We ran r2SCAN meta-GGA on SrZn11 in I41/amd, no. 141 (cell and coordinates from the r²SCAN meta-GGA) and found that its ρ₀λ product along a (constant mean free path approximation) is 22.9 ×10⁻¹⁶ Ω m², its c-axis ρ₀λ figure of merit in the constant-mean-free-path approximation is 27.0 ×10⁻¹⁶ Ω m² and its resistivity-mean free path product ρλ in the constant-λ approximation (from the orientationally averaged conductivity) is 24.1 ×10⁻¹⁶ Ω m².
We ran rev-vdW-DF2 on Si-terminated TiSi(210) (unit cell with b < c < a) with an adsorbed layer of NO (A = 0.97 nm²) (remark: at best metastable in rev-vdW-DF2) and found that its WF at 5.1 per nm² is 6.03 eV, its average net Bader charge on each adsorbate at 5.1 nm^-2 is -1.65 e, its WF at 6.2 per nm² is 6.13 eV and its average net Bader charge on each adsorbate at 6.2 nm^-2 is -1.64 e.
We ran RPBE//rev-vdW-DF2 on SiF3CH3 adsorbed on the Mo(110) surface (remark: the same calculation in rev-vdW-DF2 missed its lab check) and found that its adsorption energy E_ads (negative = bound) is 0.23 eV and its formation energy with CH4(g), SiH4(g), HF(g) and H2(g) as reference species is -3.15 eV.
When monoclinic P21/c Hf0.5Zr0.5O2 with 12.5% cation-site Bi doping and 3.12% of O sites vacant for charge compensation (fully relaxed, single Hf14Zr14Bi4O62 SQS) is calculated with DFT (PBEsol) (remark: not checked against measurements), the min(a_pc, b_pc, c_pc) is 5.192 Å, the intermediate pseudocubic lattice parameter is 5.206 Å and the largest of the three pseudocubic cell lengths is 5.393 Å.
When the reaction Si-H* + GaEt3 → Si-GaEt2* + C2H6 (ligand exchange on a hydrogen-ended surface) on Si(100)-(2×1), with one H on each dimer atom (1.18 nm² cell) is calculated with HSE06-D3(BJ)//r2SCAN+rVV10 with a ωB97M-V cluster correction (remark: not checked against measurements), the activation energy from the adsorbed state is 1.22 eV, the transition state energy E_TS referenced to the non-interacting reactants is 0.50 eV, the backward activation energy from the adsorbed product complex is 1.86 eV and the overall kinetic barrier (largest E_later − E_earlier over all pairs of states, counting desorption) is 1.22 eV.
We ran PBE0-D3(BJ)//ωB97X-D3(BJ) on the gas-phase dissociative electron attachment e⁻ + Ru(allyl)I(CO)3 → RuI(CO)3 + allyl⁻ (remark: not checked against measurements) and found that its 0 K thermochemical threshold energy is 2.05 eV.
When a Ni_Ga center in monoclinic gallium(III) oxide (charge 0, spin 1/2, on the Ga site with 6 O at a mean 2.00 Å, about C1 symmetry, nucleus: O with 3 Ga at 1.88 to 2.13 Å and 1 Ni at 1.89 Å, 1.89 Å from the atom with the most spin) is calculated with r2SCAN on HSE06 geometries (remark: the sign means little, as η is near 1), the ¹⁷O NQCC is -3.43 MHz.
We ran DFT (PBEsol) on the band of the Si-N stretch of NH2 bonded to Si (mixed with the motion of the slab's own bonds; one mode per cell) at the reacting site after the step N-H* + Hf(NEtMe)4 → N-Hf(NEtMe)3* + HNEtMe on β-Si3N4(0001) with 6.0 NH2/nm² and 6.0 NH/nm² (simulation cell of 1.5 nm²) (remark: such values missed their lab check in r2SCAN+rVV10; the product may have lower forms) and found that its harm. freq. is 845 cm^-1.